DFT results

## HfO$_2$ in the tetragonal P42/nmc phase with 18.8% cerium substitution on the cation sublattice, zero pressure, one Hf$_{26}$Ce$_6$O$_{64}$ SQS
r²SCAN+rVV10 results
remark: the tetragonal cell is distorted, and is tetragonal only on average
density: 9.790 g/cm³
effective polar phonon frequency: 258 cm-1

## fragmentation Ta(HBr)(NH$_2$)(a) → Ta(NH$_2$)(a) + HBr(a) on (10$\bar{1}$1)-oriented ε-TaN with nitrogen termination
r²SCAN+rVV10//rev-vdW-DF2 results
remark: this method puts whole depositions too far uphill
reaction energy (each species adsorbed separately): -0.16 eV

## adsorbed cyclo[C(CH(CH$_2$)(CH$_3$))CHCC(CH$_3$)(O)CHCH] on the Ru(10$\bar{1}$5) surface
rev-vdW-DF2 results
remark: this method missed its lab check
formation energy (against CH4(g), H2O(g) and H2(g)): 7.06 eV

## As$_2$Se$_3$ in C2/m, interstitial carbon atom
DD-RSH-CAM results
remark: a lower state may be missing; a charge may not be stable; this method missed its lab check
transition level above valence band (+4/+2): 0.02 eV
transition level below conduction band (+4/+2): 0.92 eV

## neutral Na atom interacting with a neutral V atom in vacuum, lowest-energy state found, classical scattering from the repulsive branch, V incident on Na at rest, as a function of laboratory energy
scalar-relativistic r²SCAN results
remark: not checked against measurements
nuclear stopping cross section (at 322 eV): 393 eV Å²
nuclear stopping cross section (at 965 eV): 619 eV Å²
nuclear stopping cross section (at 3216 eV): 950 eV Å²
nuclear stopping cross section (at 9648 eV): 1260 eV Å²

## one Re atom on a perfect InSe monolayer without a substrate
r²SCAN+rVV10 results
remark: this method missed its lab check; may not be converged
energy relative to bulk Re (at the transition state for passing through): 7.48 eV

## an isolated pair of neutral Cr and Cs atoms, lowest electronic state found, spin-unrestricted
scalar-relativistic r²SCAN results
net number of unpaired spins (0.8 Å apart): 1
net number of unpaired spins (0.9 Å apart): 1
net number of unpaired spins (1 Å apart): 1
net number of unpaired spins (1.1 Å apart): 1
net number of unpaired spins (1.2 Å apart): 3
net number of unpaired spins (1.3 Å apart): 3

## gaseous SbH2(NH2)⁺, doublet, cation of: amidodihydridoantimony
ωB97X-D3(BJ) results
zero-point energy: 1.067 eV
lowest harmonic wavenumber: 356 cm-1
highest harmonic wavenumber: 3634 cm-1

## a-InGaZnO (In:Ga:Zn = 3:2:1), O atom (bonded to 1 In, 1 Ga and 1 Zn at 1.81 to 2.07 Å), pristine structure from quench run 2
r²SCAN with semicore states results
remark: such values missed their lab check; a learned potential made the glass
quadrupole coupling C_Q of ¹⁷O: 3.89 MHz

## 12.7 Cl atoms per nm² between two CsCl-type RuAl(110) crystals, stacking from bottom to top, close-packed rows parallel
RPBE results
remark: the same calculation in r2SCAN missed its lab check; an idealized interface; a small or negative work is unsure
work of separation (at the weakest cut): -0.03 J/m²

## amorphous In-Ga-Zn oxide (In:Ga:Zn = 4:1:1), O atom (bonded to 3 In and 1 Zn; 3.83 Å from the defect) at an O vacancy holding two H (charge +2; as one H on metal and a hydroxyl; the missing O was bonded to 2 In, 1 Ga and 1 Zn; nearest metals In at 1.6 Å, Ga at 2.4 Å, In at 2.5 Å, Zn at 2.8 Å and In at 3.7 Å)
LAK on r²SCAN geometries results
remark: such values missed their lab check; a learned potential made the glass; the sign means little, as η is near 1
quadrupole coupling C_Q of ¹⁷O: -1.60 MHz

## Al(CH3)2Cp adsorbed on Al/Ni-terminated NiAl(110)
r²SCAN+rVV10//rev-vdW-DF2 results
remark: the same calculation in rev-vdW-DF2 missed its lab check on binding energies
harmonic free energy of adsorption at 10 Pa (200 °C): -0.18 eV
harmonic free energy of adsorption at 10 Pa (300 °C): 0.13 eV
harmonic free energy of adsorption at 10 Pa (400 °C): 0.43 eV

## amorphous HfO2 with 6.7 OH per nm², reaction [C6H5N]H* + Hf(NEtMe)4 → [C6H5N]Hf(NEtMe)3* + HNEtMe (Hf(NEtMe)4 = tetrakis(ethylmethylamido)hafnium) at a full inhibitor layer of aniline (bound by aniline + OH* → C6H6N* + H2O; 4.2 per nm²), 1.19 nm² cell
rev-vdW-DF2//r²SCAN+rVV10 results
remark: not checked against measurements; a higher saddle may lie on the way; an unconfirmed saddle; one patch of a glass that a learned potential made
transition-state energy (relative to the separated reactants): 1.71 eV

## bixbyite In$_2$O$_3$, antimony incorporated on the indium sublattice, Wyckoff 8a site, 6-fold coordinated by O, mean neighbour distance 2.18 Å
HSE06 hybrid DFT results
remark: a further charge may be stable
highest stable charge: 2 e
lowest stable charge: 0.00 e

## Cl on O's site in amorphous In-Ga-Zn oxide (In:Ga:Zn = 2:3:1), at an O site originally bonded to Ga at 1.87 Å, Ga at 2.04 Å, In at 2.26 Å, In at 2.41 Å, Fermi level at the conduction band minimum, against ½Cl2 and ½O2
HSE06 (relaxed in HSE06) results
remark: a learned potential made the glass; not checked against measurements; one site in one model; may include the glass's own relaxation
formation energy (charge +1): 2.11 eV
formation energy (charge -1): 3.64 eV

## W(110) (clean surface), reaction Mo(PhEt)2 → C16H19Mo* + H* (by C-H scission; Mo(PhEt)2 = bis(ethylbenzene)molybdenum) at a full inhibitor layer of butylphosphonic acid (bound by BuPO3H2 → PC4H10O3* + ½ H2; 5.4 per nm²), 1.48 nm² slab cell, gas phase at 10 Pa
transition-state theory on rev-vdW-DF2//r²SCAN+rVV10 results
remark: not checked against measurements; from a constrained structure, not a true saddle; the final products' energy is unknown; with estimated vibrations
log10 of the net rate per site in s⁻¹, ignoring competing reactions (150 °C): -81.2
log10 of the net rate per site in s⁻¹, ignoring competing reactions (250 °C): -66.3
log10 of the net rate per site in s⁻¹, ignoring competing reactions (350 °C): -56.1

## tetragonal (P42/nmc) phase of HfO$_2$ doped with Mg on 3.12% of cation sites, with 1.56% of the O sites vacant for charge compensation, coherent with the (111) plane of the polar phase at +1% biaxial strain, in its own most stable orientation, one SQS supercell (Hf$_{31}$MgO$_{63}$)
DFT-LDA results
remark: the same calculation in r2SCAN+rVV10 missed its lab check; the tetragonal cell is distorted, and is tetragonal only on average
energy relative to the polar Pca21 film: 39.7 meV per formula unit

## Si⁻ production from gas-phase SiS by electron attachment with S atom loss
ωB97M-V//ωB97X-D3(BJ) results
remark: not checked against measurements
thermochemical threshold energy at 0 K: 5.11 eV

## YF$_3$(010), reaction YH3* → Y vacancy + YH3(g) at a top Y atom (originally bonded to 8 F), simulation cell with a 1.66 nm² cross-section parallel to the surface
RPBE//r²SCAN+rVV10 results
remark: not checked against measurements
desorption energy of the etch product: 4.47 eV

## HI_ads + O_ads -> OH_ads + I_ads on NiSi(111) (mixed Ni/Si-terminated)
r²SCAN+rVV10//rev-vdW-DF2 results
remark: not checked against measurements
reaction energy (each species adsorbed separately): -1.56 eV

## Si2N2O in Cmc21, O on N's site next to a vacancy of Si, charge -3, C1 symmetry, atom: the defect's O, with 2 Si as neighbours
RPBE at r²SCAN's lattice results
single-atom (Einstein) wavenumber (stiffest axis, with all other atoms held): 1031 cm-1

## TiN(001)/a-Al$_2$O$_3$/TiN(001) MIM structure, O atom (bonded to 2 Al at 1.76 to 1.79 Å and 1 Ti at 2.18 Å; 2.1 Å into the amorphous Al2O3 from the electrode's outer plane) in a stack
LAK ΔSCF on r²SCAN geometries results
remark: atoms' shifts narrowly missed their lab check; one small model of the interface; the stack has a lower, rebuilt form; the shift's zero is unsure by a few tenths of an eV
core-level O 1s binding-energy shift (relative to the mean line 3 to 5.5 Å from the metal in the amorphous Al2O3): -1.57 eV

## indium-doped HfO$_2$ in the polar Pca2_1 phase, In on 18.8% of cation sites with compensating V_O on 4.69% of O sites, zero stress, single Hf$_{26}$In$_6$O$_{61}$ SQS, single domain, axis 1 ∥ long axis, axis 3 ∥ P (fluorite reference)
r²SCAN+rVV10 results
remark: not checked against measurements
elastic constant C11: 338 GPa
elastic constant C22: 382 GPa
elastic constant C33: 394 GPa
elastic constant C23: 133 GPa
elastic constant C13: 106 GPa
elastic constant C12: 130 GPa

## splitting of Co(CH$_2$CHCH$_2$)(CO)$_3$* into Co(CH$_2$CHCH$_2$)(CO)$_2$* and CO* on the CoSi$_2$(111) surface with silicon as the outermost layer
rev-vdW-DF2 results
remark: this method missed its lab check
energy of the transition state relative to the gas-phase reactant: -0.29 eV